Q: What does PBE0-D3(BJ) give for the gas-phase reaction SiH3OH → SiHOH + H2 (remark: the same calculation in ωB97M-V missed its lab check on main-group barriers)?
A: The activation enthalpy at 298 K (one step) is 254.7 kJ mol⁻¹ and the S(TS) − S(reactants) at 298 K and 1 bar, single step is 3 J/(mol K).

Task: estimate the r2SCAN-D4//ωB97M-V result for the gas-phase reaction Zr(MeCp)Et3 → Zr(MeCp)HEt2 + C2H4 (remark: not checked against measurements; the saddle lies below the separated products).
Answer: enthalpy of activation at 298 K (one step) 94.7 kJ mol⁻¹

Task: estimate the ωB97M(2)//PBE0-D3(BJ) result for the gas-phase reaction MoCpH(CO)3 + H2 → MoH2(CO)3 + CpH (remark: not checked against measurements; the saddle lies below the separated products; oxidative addition wasn't searched).
Answer: ΔH‡ (298 K), one step, relative to separated reactants 269.0 kJ mol⁻¹

Q: What does ωB97M-V//PBE0-D3(BJ) give for the gas-phase reaction Al(CH3)ClI → AlI + CH3Cl (remark: this method missed its lab check on main-group barriers; the program warned about an electronic state)?
A: The activation enthalpy at 298 K (one step) is 424.5 kJ mol⁻¹.

Q: What does PBE0-D3(BJ)//ωB97X-D3(BJ) give for the gas-phase abstraction Ni(tmeda)Cl2 + OH → Ni(CH3N(CH3)CH2CHN(CH3)CH3)Cl2 + H2O (tmeda: tetramethylethylenediamine) (remark: the same calculation in ωB97M-V missed its lab check on activation energies; spin-contaminated)?
A: The activation enthalpy at 298 K relative to the separated reactants on the doublet surface is 15.3 kJ mol⁻¹.

Q: What does PBE0-D3(BJ)//ωB97X-D3(BJ) give for the gas-phase abstraction WO2Cl2 + H → WO2Cl + HCl (remark: the same calculation in ωB97M-V missed its lab check on activation energies; the saddle lies below the separated products; strong spin-orbit coupling is left out)?
A: The activation enthalpy at 298 K relative to the separated reactants on the doublet surface is 12.4 kJ mol⁻¹.

Task: estimate the PBE0-D3(BJ) result for the gas-phase reaction CuCp2 + H2O → CuCp(OH) + CpH (remark: not checked against measurements; the saddle lies below the separated products; the barrier from the reactants' complex may be much higher).
Answer: ΔH‡ (298 K), one step, relative to separated reactants 38.0 kJ mol⁻¹ and single-step activation entropy from isolated reactants at T = 298 K, p = 1 bar -158 J/(mol K)

Task: estimate the r2SCAN-D4//PBE0-D3(BJ) result for the gas-phase reaction SiH3Me + NH3 → SiH3(NH2) + CH4 (remark: not checked against measurements; the barrier from the reactants' complex may be much higher).
Answer: ΔH‡ (298 K), one step, relative to separated reactants 191.7 kJ mol⁻¹

Q: What does ωB97M-V//ωB97X-D3(BJ) give for the gas-phase abstraction Ru(PhEt)(chd) + OH → Ru(cyclo[C(CH2CH2)CHCHCHCHCH])(chd) + H2O (PhEt: ethylbenzene, chd: 1,3-cyclohexadiene) (remark: this method missed its lab check on activation energies)?
A: The activation enthalpy at 298 K relative to the separated reactants on the doublet surface is -8.6 kJ mol⁻¹.

Task: estimate the rev-vdW-DF2//PBE0-D3(BJ) result for the gas-phase reaction Zr(N(CH3)2)3Cp → ZrH(N(CH3)2)2Cp + CH3NCH2 (remark: the same calculation in ωB97M-V missed its lab check on main-group barriers).
Answer: activation enthalpy at 298 K (one step) 172.8 kJ mol⁻¹

Q: What does PW6B95-D3(BJ)//ωB97X-D3(BJ) give for the gas-phase reaction RuCp2 + Si(OH)4 → Ru(OSi(OH)3)Cp + CpH (second reactant: a molecular model of a silanol, in a model with no Si-H; surface modeled: silica) (remark: not checked against measurements; the saddle lies below the separated products)?
A: The enthalpy barrier at 298 K with respect to the free reactants on the singlet potential energy surface is 188.8 kJ mol⁻¹.

Q: What does ωB97M-V//PBE0-D3(BJ) give for the gas-phase reaction GeH3(iBu) → GeH2 + isobutane (remark: this method missed its lab check)?
A: The enthalpy of activation at 298 K (one step) is 248.3 kJ mol⁻¹, the Gibbs free energy of activation at 298 K and 1 bar (one step) is 248 kJ mol⁻¹, the Gibbs free energy of activation at 500 K and 1 bar (one step) is 248 kJ mol⁻¹ and the Gibbs free energy of activation at 700 K and 1 bar (one step) is 247 kJ mol⁻¹.

Task: estimate the RPBE//PBE0-D3(BJ) result for the gas-phase reaction Al(CH3CH(CH3)O)(N(CH3)2)2 → AlH(N(CH3)2)2 + CH3C(CH3)O (remark: the same calculation in ωB97M-V missed its lab check on main-group barriers).
Answer: activation enthalpy at 298 K (one step) 135.1 kJ mol⁻¹

Task: estimate the CCSD(T)//PBE0-D3(BJ) result for the gas-phase reaction Ti(iPr)(NMe2)3 → TiH(NMe2)3 + propene (remark: not checked against measurements).
Answer: enthalpy of activation at 298 K (one step) 144.9 kJ mol⁻¹

Q: What does ωB97M-V//ωB97X-D3(BJ) give for the gas-phase protolysis MoOCl4 + CH3OH → MoO(CH3O)Cl3 + HCl (remark: this method missed its lab check on activation energies)?
A: The enthalpy barrier at 298 K with respect to the free reactants on the singlet potential energy surface is 1.6 kJ mol⁻¹.

Task: estimate the CCSD(T)//PBE0-D3(BJ) result for the gas-phase reaction Ga(OMe)3 + NH3 → Ga(NH2)(OMe)2 + MeOH (remark: not checked against measurements; the saddle lies below the separated products; the reactants first form a complex; the barrier from the reactants' complex may be much higher).
Answer: ΔH‡ (298 K), one step, relative to separated reactants -23.8 kJ mol⁻¹

Task: estimate the CCSD(T)//ωB97X-D3(BJ) result for the gas-phase ligand exchange SiH2Cl2 + SiH2Cl2 → SiHCl3 + SiH3Cl (remark: not checked against measurements).
Answer: enthalpy barrier at 298 K with respect to the free reactants on the singlet potential energy surface 181.3 kJ mol⁻¹

Q: What does rev-vdW-DF2//PBE0-D3(BJ) give for the gas-phase reaction AlH(CH3)2 → Al(CH2)(CH3) + H2 (remark: the same calculation in ωB97M-V missed its lab check on main-group barriers)?
A: The activation enthalpy at 298 K (one step) is 257.0 kJ mol⁻¹.

Task: estimate the ωB97M-V//PBE0-D3(BJ) result for the gas-phase reaction PH2(iBu) → PH + isobutane (remark: not checked against measurements; the program warned about an electronic state; the products need a change of spin).
Answer: enthalpy of activation at 298 K (one step) 254.1 kJ mol⁻¹, Gibbs free energy of activation at 298 K and 1 bar (one step) 252 kJ mol⁻¹, Gibbs free energy of activation at 500 K and 1 bar (one step) 251 kJ mol⁻¹ and Gibbs free energy of activation at 700 K and 1 bar (one step) 251 kJ mol⁻¹

Task: estimate the CCSD(T)//ωB97X-D3(BJ) (ωB97X-V for some structures) result for the gas-phase addition WOF4 + NH3 → W(NH2)(OH)F4 (remark: not checked against measurements; its basis overbinds saddles with such heavy atoms, so the barrier is probably too low).
Answer: enthalpy barrier at 298 K with respect to the free reactants on the singlet potential energy surface 116.8 kJ mol⁻¹

Q: What does RPBE//PBE0-D3(BJ) give for the gas-phase reaction Al(N(CH3)2)2(MeCp) → Al(cyclo[C(CH2)CHCHCHCH])(N(CH3)2) + HN(CH3)2 (remark: the same calculation in ωB97M-V missed its lab check on main-group barriers; the saddle lies below the separated products)?
A: The activation enthalpy at 298 K (one step) is 127.4 kJ mol⁻¹.

Q: What does r2SCAN-D4//ωB97X-D3(BJ) give for the gas-phase ligand exchange Ir(CH2CHCH2)(CO)3 + Al(CH3)3 → Ir(CH3)(CO)3 + Al(CH2CHCH2)(CH3)2 (remark: not checked against measurements; the saddle lies below the separated products; part of the path wasn't followed, so the barrier may be higher; a lower saddle may exist)?
A: The enthalpy barrier at 298 K with respect to the free reactants on the singlet potential energy surface is 42.7 kJ mol⁻¹.

Task: estimate the PBE0-D3(BJ)//ωB97X-D3(BJ) result for the abstraction reaction SiH2Cl2 + H → SiH2Cl + HCl in the gas phase (remark: the same calculation in ωB97M-V missed its lab check on activation energies; part of the path wasn't followed, so the barrier may be higher).
Answer: activation enthalpy at 298 K relative to the separated reactants on the doublet surface 39.2 kJ mol⁻¹

Q: What does ωB97M(2)//PBE0-D3(BJ) give for the gas-phase reaction SnEt4 + H2O → SnEt3(OH) + C2H6 (remark: not checked against measurements; the barrier from the reactants' complex may be much higher)?
A: The ΔH‡ (298 K), one step, relative to separated reactants is 141.8 kJ mol⁻¹.